{"compound": "the reaction N2H4* → 2 NH2* on Ru(0001) precovered with 5.9 NH per nm²", "system": "1.02 nm² cell", "method": "harmonic transition-state theory on RPBE//rev-vdW-DF2", "remark": "any barrier to entering the layer is left out", "log10 of the reactive uptake coefficient at 300 °C, excluding site blocking by the layer": -4.2}
{"compound": "F⁻-induced Ge–Si bond scission in the SiGe model cluster Ge(SiH3)(OH)2-SiH3 in water", "system": "1 further explicit water, etchant at 1 mol/L, an alternative to the lowest path found, associative path", "method": "PBE0-D3(BJ)/SMD//B3LYP-D4", "remark": "this method missed its lab check; with so few waters the separated reactants lie too high, so the etchant seems too reactive; ωB97M-V's barriers for Ge and SiGe are far above those from measured etch rates", "Δ‡G at 25 °C (greatest increase from the reactants or any preceding local minimum) [kJ mol⁻¹]": 98.4}
{"compound": "NH* → H* + N* on C-precovered Rh(111) (4.0 C/nm²)", "system": "1.01 nm² cell", "method": "rev-vdW-DF2", "remark": "not checked against measurements; the layer rearranges into a higher form than its reference, and a lower one may exist", "reaction energy E_rxn, non-interacting separate adsorbates [eV]": 0.34}
{"compound": "reaction Co(CH3CH(CH3)NCHCNCH(CH3)CH3)(iPr-dad)* → Co(iPr-dad)* + CH3CH(CH3)NCHCNCH(CH3)CH3* on Co/Si-terminated CoSi(100)", "system": "iPr-dad: 1,4-diisopropyl-1,4-diazabutadiene", "method": "RPBE//rev-vdW-DF2", "remark": "this method puts whole depositions too far uphill", "reaction energy E_rxn, non-interacting separate adsorbates [eV]": -0.81}